Calculated properties

When a two-dimensional (2D) nanosheet of SnGeSb₄Te₈ is calculated with PBEsol, the calculated energy band gap is 0.45 eV.